With rev-vdW-DF2//r2SCAN+rVV10, we obtain for the reaction Hf(NMe2)4 → Hf(NMe2)3* + NMe2* (Hf(NMe2)4 = tetrakis(dimethylamido)hafnium) at a full inhibitor layer of chlorotrimethylsilane (bound by SiMe3Cl → SiC3H9* + Cl*; 2.0 per nm²) on W(110) (clean surface) (1.48 nm² cell) (remark: not checked against measurements; from a constrained structure, not a true saddle; the inhibitors move aside, over an unknown barrier) a transition-state energy relative to the separated reactants of 0.12 eV, an activation barrier relative to the adsorbed state of 0.95 eV and a transition-state destabilization by the inhibitor (positive if raised), inhibited minus uninhibited surface at their respective best sites of 3.12 eV.
Calculations on the reaction N-H* + MoCl5 → N-MoCl4* + HCl at a full inhibitor layer of pinacolborane (bound by HBpin + H* → BC6H12O2* + H2; 1.7 per nm²), less one molecule per cell, on a-Si3N4 slab terminated by NH2 (4.3 nm⁻²) and NH (4.3 nm⁻²) (1.16 nm² cell) with r2SCAN+rVV10 (remark: not checked against measurements; its edge-sharing tetrahedra may be unusually reactive; one patch of a glass that a learned potential made; the slab has a lower form) yield a transition-state energy relative to the separated reactants of -1.06 eV, an activation barrier relative to the adsorbed state of 0.57 eV, a transition-state destabilization by the inhibitor (positive if raised), inhibited minus uninhibited surface at their respective best sites of -0.07 eV, an adsorbed-product state energy with respect to the isolated reactants of -1.23 eV and a ΔE_r for non-interacting reactants going to non-interacting products of -0.83 eV.
With ωB97M-V//r2SCAN+rVV10, we obtain for the reaction Mo(CO)6 → Mo(CO)5* + CO at a full inhibitor layer of butyl(dimethylamino)dimethylsilane (bound by SiMe2(nBu)(NMe2) + H* → SiC6H15* + C2H7N; 2.1 per nm²), less one molecule per cell, on amorphous SiO2 with 4.1×10¹⁴ OH/cm² (1.45 nm² cell) (remark: not checked against measurements; one patch of a glass that a learned potential made; the slab has a lower form) a transition-state energy relative to the separated reactants of 0.69 eV, an activation barrier relative to the adsorbed state of 1.29 eV, a transition-state destabilization by the inhibitor (positive if raised), inhibited minus uninhibited surface at their respective best sites of 0.48 eV, an adsorbed-product state energy with respect to the isolated reactants of 0.21 eV and a ΔE_r for non-interacting reactants going to non-interacting products of 0.43 eV.
Calculations on the reaction O-H* + Hf(NMe2)4 → O-Hf(NMe2)3* + HNMe2 (Hf(NMe2)4 = tetrakis(dimethylamido)hafnium) at a full inhibitor layer of ethanol (bound by EtOH + OH* → C2H5O* + H2O; 5.9 per nm²) on amorphous HfO2 with 6.7 OH per nm² (1.19 nm² cell) with ωB97M-V//r2SCAN+rVV10 (remark: not checked against measurements; a lower path may exist; from a constrained structure, not a true saddle; one patch of a glass that a learned potential made) yield a transition-state energy relative to the separated reactants of 2.90 eV, an activation barrier relative to the adsorbed state of 3.87 eV and a transition-state destabilization by the inhibitor (positive if raised), inhibited minus uninhibited surface at their respective best sites of 5.03 eV.
Calculations on the reaction Ru(chd)(CO)3 → Ru(chd)(CO)2* + CO* (Ru(chd)(CO)3 = tricarbonyl(1,3-cyclohexadiene)ruthenium) at a full inhibitor layer of butanethiol (bound by BuSH → C4H9S* + ½ H2; 5.7 per nm²) on Ru(0001) (clean surface) (1.57 nm² cell) with rev-vdW-DF2//r2SCAN+rVV10 (remark: not checked against measurements; from a constrained structure, not a true saddle; the inhibitors move aside, over an unknown barrier; the top may be a constrained point on the way into the layer) yield a transition-state energy relative to the separated reactants of 3.45 eV and a transition-state destabilization by the inhibitor (positive if raised), inhibited minus uninhibited surface at their respective best sites of 6.89 eV.